First-principles data

r²SCAN gives Ho3Cu4Sn4 in Immm a density of 9.13 g/cm³.

r²SCAN predicts that La2Pt3GaSi4 in P-4m2 has a density of 9.43 g/cm³.

r2SCAN+rVV10 predicts that Pd3VSe4 in P-43m has a density of 5.90 g/cm³.

r2SCAN+rVV10 predicts that InTi3Se6 in P-3m1 (remark: elastically unstable) has a density of 5.43 g/cm³.

r²SCAN predicts that Y3MgPd8 in R3m has a density of 8.66 g/cm³.

r2SCAN+rVV10 gives BiHfS3 in Pnma a density of 5.80 g/cm³.

r2SCAN+rVV10 predicts that Bi3AsS6 in P2_1/m has a density of 5.78 g/cm³.

r²SCAN predicts that In8Ga in I4/mmm has a density of 7.20 g/cm³.